Q: What does DFT (PBEsol) give for Br$_\text{i}$ (q = 0) in RbTlClBr (P4/mmm, tetragonal) (32-atom host supercell, chemical potentials taken from the elemental phases)?
A: The formation energy E$_{f}$ is 0.17 eV.